Computed values

| Compound | Symmetry | Theory | Remark | Theoretical density [g cm⁻³] | lab value |
|---|---|---|---|---|---|
| Tl$_2$TcBr$_6$ | Fm$\bar{3}$m, cubic | r2SCAN+rVV10 | - | 6.12 | - |
| Sr$_2$MgCu$_4$Sn$_3$ | P$\bar{4}$m2, tetragonal | r2SCAN meta-GGA | - | 6.16 | - |
| Fe2UGe2 | I4/mmm | r2SCAN meta-GGA | - | 9.68 | - |
| VNiSi | Pnma, orthorhombic | r2SCAN meta-GGA | - | 6.25 | - |
| Rb$_2$BaNp$_2$O$_7$ | I4/mmm, tetragonal | r2SCAN meta-GGA | - | 6.86 | - |
| HfSe$_3$ | Cmcm, orthorhombic | r2SCAN+rVV10 | elastically unstable | 7.18 | - |
| SrRu3O12 | R3c | r2SCAN meta-GGA | - | 3.05 | - |
| Ba$_4$YSbO$_8$ | Cmmm, orthorhombic | r2SCAN meta-GGA | - | 6.17 | - |
| CaAg$_2$GeS$_4$ | I$\bar{4}$2m, tetragonal | r2SCAN meta-GGA | - | 4.38 | - |
| Mg$_4$In$_4$Ga | I4/mmm, tetragonal | r2SCAN meta-GGA | elastically unstable | 5.16 | - |
| Cu6Si | R-3m | r2SCAN meta-GGA | elastically unstable | 8.38 | - |
| Ba2Pt3CuZn4 | P-4m2 | r2SCAN meta-GGA | - | 9.54 | - |
| Sr$_2$AuZn$_4$Si$_3$ | P$\bar{4}$m2, tetragonal | r2SCAN meta-GGA | - | 6.17 | - |
| CuGaHfSe$_3$ | Cmcm, orthorhombic | r2SCAN meta-GGA | - | 6.92 | - |
| MoO$_3$ | Pna2$_1$, orthorhombic | r2SCAN meta-GGA | - | 4.41 | MoO3 (rhombic, Pnma): density = 4.7 g/cm³ |
| Ba$_2$PdZn$_4$Si$_3$ | P$\bar{4}$m2, tetragonal | r2SCAN meta-GGA | - | 5.88 | - |
| CsPu$_3$F$_{10}$ | Cm, monoclinic | r2SCAN meta-GGA | - | 7.71 | - |
| Yb2PtGe6 | Amm2 | r2SCAN meta-GGA | - | 8.94 | - |
| Ag7CrF12 | R-3 | r2SCAN+U | - | 5.90 | - |
| Hf6Cu7Zn16 | Fm-3m | r2SCAN meta-GGA | - | 10 | - |
| SrCu$_2$OSe | Cmcm, orthorhombic | r2SCAN meta-GGA | - | 6.42 | - |
| La$_6$Mg$_{22}$Al | Fm$\bar{3}$m, cubic | r2SCAN meta-GGA | - | 3.03 | - |
| C11H11NO5Zn | P21 | r2SCAN+rVV10 | - | 1.80 | - |
| Cu$_3$NiO$_6$ | Cmmm, orthorhombic | r2SCAN+U | - | 5.87 | - |